First-principles data

| Crystal | Space group | Case | Method | Remark | Result |
|---|---|---|---|---|---|
| monoclinic Sr2Ca9O11 | C2/m, monoclinic | - | DFT (r2SCAN) | - | volume per atom 14.4 Å3/atom |
| Be2TeSe | R3m | - | hybrid DFT (HSE06) | - | calculated minimum vertical gap between the valence and conduction bands 3.23 eV |
| tetragonal thorium diarsenide | P4/nmm, tetragonal | (001) surface plane | DFT (r2SCAN) | - | work function 5.19 eV |
| MoS2: monolayer MoS2 with 3 O and 1 Si added, structure c17a28 | - | - | DFT (r2SCAN) | - | relative energy (starting structure = 0) -0.51 eV |
| cubic AcPtP | P213, cubic | - | DFT (r2SCAN) | - | enthalpy of formation -1.39 eV atom⁻¹ |
| layered antiperovskite Li7O2Br3 | I4/mmm | - | DFT (r2SCAN) | - | ε_elec from r2SCAN 3.27 |
| orthorhombic CsBa4Au5 | Cmcm, orthorhombic | (010) surface plane | DFT (PBE) | - | γ_surf 0.04 J/m^2 |
| monoclinic CoRhO2(OH)2 | Pm, monoclinic | (201) surface plane, without spin polarization | r2SCAN+rVV10 | may be polar | γ_surf 1.99 J/m^2 |
| orthorhombic ThAu3 | Pmmn, orthorhombic | - | DFT (r2SCAN) | - | net spin moment 0.00 μB per atom |
| rhombohedral CaMo6S8 | R-3, rhombohedral | (10-11) surface plane | DFT (r2SCAN) | - | γ_surf 0.59 J/m^2 |
| antifluorite Na2S | Fm-3m | ion: Na, by: vacancy | the learned potential PET-MAD (on structures that it relaxed and DFT didn't) | - | Na vacancy migration barrier from a machine-learned potential 0.27 eV; Na vacancy migration barrier for 3D diffusion (machine-learning potential) 0.27 eV |
| tetragonal MgAu4 | I4/m, tetragonal | - | DFT (r2SCAN) | - | net spin moment 0.00 μB per atom |
| triclinic ReTeSe | P-1, triclinic | - | r2SCAN+rVV10 | - | enthalpy of formation -0.29 eV atom⁻¹ |
| tetragonal RbAcTiO4 | P4/nmm, tetragonal | - | DD-r2SCANH with spin-orbit coupling | - | smallest vertical gap relative to the band gap Eg, both from DD-r2SCANH 0.04 eV |
| Ti6Sn5 | P63/mmc | (11-20) surface | r2SCAN+rVV10 | - | γ_surf 1.59 J/m^2 |
| monoclinic SrAlSiN3 | Cc, monoclinic | - | r2SCAN+U, at the ground state's structure | - | estimated depth of the Eu²⁺ 5d level below the conduction band minimum 1.11 eV |
| double perovskite Ba2MgWO6 | Fm-3m | ion: Cu, by: interstitial | the learned potential PET-MAD (on structures that it relaxed and DFT didn't) | - | MLIP-predicted Em(Cu_i) 0.48 eV; MLIP copper interstitial migration energy for three-dimensional diffusion 0.48 eV |
| tetragonal YZrGe | I4/mmm, tetragonal | (001) surface plane | PET-MAD | - | MLIP molecular adsorption energy of NH3 (MLIP-relaxed structures) -0.89 eV |
| trigonal Ga2UO6 | P-31m, trigonal | - | hybrid DFT (HSE06) | - | calculated minimum vertical gap between the valence and conduction bands 3.30 eV |
| orthorhombic CdBrCl | Pna21, orthorhombic | - | r2SCAN+rVV10 | - | net spin moment 0.00 μB per atom |
| 1e15 cm⁻³ doped AlP of thickness 1.1 µm | - | - | VASP (PBE) | an upper limit | log10(J_tunnel) at VBR -20 A/cm² |
| cubic RbAuF6 | Pa-3, cubic | without spin polarization | DFT (r2SCAN) | - | ρ_calc 4.94 g/cm3; cohesive energy Ec 2.87 eV atom⁻¹ |
| tetragonal LiNiP | P4/nmm, tetragonal | - | r2SCAN+rVV10 | - | net spin moment 0.00 μB per atom |
| trigonal Sr2Ce4Rh11 | P-3m1, trigonal | - | DFT (PBE) | - | enthalpy of formation -0.51 eV atom⁻¹ |